Cd3SSe2 [Cm] (-1.5% uniaxial strain along [001]) was studied in DFT-r2SCAN, where its lattice constant a equals 22.37 angstrom, its unit-cell edge length b equals 4.304 angstrom, its unit cell dimension c equals 6.879 angstrom, its crystal density equals 5.289 g/cm^3, its mean NN distance equals 2.590 angstrom and its minimum distance from Se to its nearest neighbors equals 2.634 angstrom.